DFT results

Crystal, Symmetry, Theory, Remark, Reflectance at 589 nm [%], Refractive index at 589 nm, Refractive index at 193 nm, Im(ñ) at 193 nm, expt.
orthorhombic bismuth(III) fluoride, Cmcm, GW (G0W0@r2SCAN), doubtful: the result may owe much to the strain of another method's geometry, 7.686, 1.767, 2.101, 0.000, "BiF3 (cubic, Fm-3m): refractive index = 1.74 (at 589 nm)"